In4Al4PAs7 in R3m; PBEsol+D3 (remark: doubtful: it includes the strain energy of another functional's geometry); formation energy from the elements -0.31 eV/atom